First-principles data

crystal  system  functional  remark  ¹⁷O quadrupolar coupling constant C_Q [MHz]
amorphous In-Ga-Zn oxide (In:Ga:Zn = 3:1:2)  O atom (bonded to 2 In and 2 Zn; 3.54 Å from the defect) at an O vacancy (charge 0; the missing O was bonded to 3 In; nearest metals In at 1.9 Å, In at 1.9 Å, In at 2.3 Å, Zn at 3.5 Å and Zn at 3.5 Å)  LAK on r2SCAN geometries  such values missed their lab check; a learned potential made the glass  3.82